Simulation summary

crystal; space group; functional; remark; net magnetization [μ_B/atom]
GdBiO3; Pnma; r²SCAN; the magnetic order is undecided; 0.00
AsTe2; C2/m; vdW-DF-cx; -; 0.00
ZrCuIn; F4̄3m; r²SCAN; -; 0.00
Sn(SCN)F; Pnma; r2SCAN+rVV10; -; 0.00
NaLa2OsO6; P21/c; HSE06; -; 0.00
rucklidgeite (PbBi₂Te₄); -; r2SCAN+rVV10; -; 0.00
YMoC2; Pnma; r²SCAN; -; 0.00
CaFeAs₂O₇; P2₁/c; r2SCAN+U; -; 0.00
rock-salt SnS; Fm-3m; r²SCAN; -; 0.00
SrAl₂Se₄; Fddd; r²SCAN; -; 0.00
CrTaO4; I41md; r2SCAN+U; -; 0.00
CsSn2(AsO4)3; R-3c; r²SCAN; -; 0.00
La5Cu19P12; P-62m; r²SCAN; -; 0.00
GaAlN₂; P3m1; r²SCAN; -; 0.00
Ca₅B₄TeO₁₄; P4/mnc; r²SCAN; -; 0.00
Bi₂CuFeO₆; R3; r2SCAN+U+rVV10; -; 0.30